gaseous BCl2(OSiMe3), name: dichloro(trimethylsiloxy)borane
functional: binary-encounter-Bethe (BEB) theory on G0W0 levels//ωB97X-D3(BJ)
remark: not checked against measurements
electron energy at the ionization cross section maximum: 72 eV

gaseous Ga(OAc)2, name: bis(acetato)gallium
functional: binary-encounter-Bethe (BEB) theory on G0W0 levels//ωB97X-D3(BJ)
remark: not checked against measurements
electron energy at the ionization cross section maximum: 88 eV

gaseous SnH2(AsH3), name: (arsine)dihydridotin
functional: binary-encounter-Bethe (BEB) theory on G0W0 levels//ωB97X-D3(BJ)
remark: not checked against measurements
electron energy at the ionization cross section maximum: 51 eV

gaseous ZnMe(nBu), name: butyl(methyl)zinc
functional: binary-encounter-Bethe (BEB) theory on G0W0 levels//ωB97X-D3(BJ)
remark: not checked against measurements
electron energy at the ionization cross section maximum: 76 eV

gaseous AsMe2Ph, name: dimethyl(phenyl)arsine
functional: binary-encounter-Bethe (BEB) theory on G0W0 levels//ωB97X-D3(BJ)
remark: not checked against measurements
electron energy at the ionization cross section maximum: 68 eV

gaseous SiMe2(tBu), name: (tert-butyl)dimethylsilicon
functional: binary-encounter-Bethe (BEB) theory on G0W0 levels//ωB97X-D3(BJ)
remark: not checked against measurements
electron energy at the ionization cross section maximum: 68 eV

gaseous Zn(SMe)2, name: bis(methanethiolato)zinc
functional: binary-encounter-Bethe (BEB) theory on G0W0 levels//ωB97X-D3(BJ)
remark: not checked against measurements
electron energy at the ionization cross section maximum: 68 eV

gaseous SbCl3(NHMe2), name: trichloro(dimethylamine)antimony
functional: binary-encounter-Bethe (BEB) theory on Hartree-Fock orbitals with an ωB97M-V threshold
remark: not checked against measurements
electron energy at the ionization cross section maximum: 70 eV

gaseous BCl2(OiPr), name: dichloro(isopropoxy)borane
functional: binary-encounter-Bethe (BEB) theory on G0W0 levels//ωB97X-D3(BJ)
remark: not checked against measurements
electron energy at the ionization cross section maximum: 76 eV

gaseous SeH(NMe2), name: (dimethylamido)hydridoselenium
functional: binary-encounter-Bethe (BEB) theory on G0W0 levels//ωB97X-D3(BJ)
remark: not checked against measurements
electron energy at the ionization cross section maximum: 68 eV

gaseous MgH(OiPr), name: hydrido(isopropoxo)magnesium
functional: binary-encounter-Bethe (BEB) theory on G0W0 levels//ωB97X-D3(BJ)
remark: not checked against measurements
electron energy at the ionization cross section maximum: 70 eV

gaseous CF3CHO, name: trifluoroacetaldehyde
functional: binary-encounter-Bethe (BEB) theory on G0W0 levels//ωB97X-D3(BJ)
remark: not checked against measurements
electron energy at the ionization cross section maximum: 110 eV